Computed values

r²SCAN gives the (11-20) facet of RuSc2Tc3 (P63/mmc) a surface energy σ of 2.39 J m-2.

r2SCAN+rVV10 gives the (201) facet of Cs4S3Te3 (P21/m) a surface energy σ of 0.23 J m-2.

r2SCAN+rVV10 predicts that Bi3Na2Tl (P-3m1) has a volume per atom of 33.2 A^3/atom.

an independent-particle absorption spectrum (r2SCAN, shifted to G0W0's gap) gives LiNbO2 (P63/mmc) (gap: G0W0, wavelength: 1550, thickness: 500) a theoretical optical absorption edge minus bandgap of 0.00 eV, a n(1550 nm) of 2.81 and a 1550 nm birefringence of 0.984.